Simulation summary

Calculations on one impact of a neutral 5 eV H atom on Si3N4 (amorphous, with F and NH, rearranged) (incidence normal to the surface, impact site 0.1 Å from the uppermost Si atom, passing 0.69 Å from F sitting 0.6 Å above the top and 0.10 Å from Si sitting 0.8 Å below the top, target at 0 K) with r²SCAN molecular dynamics (remark: not checked against measurements; the total energy wasn't well conserved; one trajectory, not a mean; a learned potential made the glass) yield a kinetic energy of the reflected H of 3.37 eV and a share of its energy that the reflected H keeps of 67.4 %.